Simulation summary

DFT (r2SCAN) run on ZrReSi (P-62m, no. 189), (10-10) surface, 18.0 Å slab (remark: doubtful: it includes the strain energy of another functional's geometry) finished: surface energy = 2.90 J m⁻²
revPBE+D3 run on GaAlP2 (P3m1, no. 156), Zn substitutional on Al, substitution level 1/9 (remark: doubtful: it includes the strain energy of another functional's geometry) finished: ΔE_sub = 1.17 eV
DFT (r2SCAN) run on Nb2Mo3 (C2/m, no. 12), (100) surface, 19.4 Å slab finished: work function φ = 4.00 eV
SevenNet-l3i5+D3(BJ) (machine-learned potential) run on Y2ScInF12 (I-42m) finished: highest zone-center phonon frequency of the computed cell = 664.8 1/cm
HSE06@PBE run on Sn2SSe (Amm2, no. 38), two-dimensional crystal, 2 layers thick (remark: doubtful) finished: valence band maximum below the vacuum level = 4.40 eV
PBE+D3(BJ) run on Hf2TiSe6 (P-3m1, no. 164) finished: cell length a = 3.645 Å, c-axis lattice parameter = 17.95 Å
DFT (LDA) run on HfTi2N2O (I4mm, no. 107) finished: electronic density of states near the Fermi level (within about 0.4 eV) = 0.447 states/eV per atom
SevenNet-l3i5 (machine-learned potential) run on Li3PS4 (I-42m), neutral Li vacancy (site 2 of 2), 32-atom cell, from the pure elements finished: formation energy E_f = 2.61 eV
PET-OMAD-S (machine-learned potential) run on CdSnPAs (R3m) finished: heat of formation = 0.01 eV atom⁻¹
DFT (r2SCAN) run on TaWMoSi6 (Cm), neutral W-on-Si antisite (next to 2 Mo, 5 Si and 3 Ta), 27-atom cell finished: electronic density of states near the Fermi level (within about 0.4 eV) = 0.213 states/eV per atom
DFT-PBEsol run on B4P3N (P6_3mc, no. 186) finished: mean atomic volume = 10.0 Å³/atom
DFT (LDA) run on Au (gold), (001)-oriented film, thickness ≈ 10 Å, Cu substituted for the outermost Au finished: electronic density of states near the Fermi level (within about 0.2 eV) = 0.302 states/eV per atom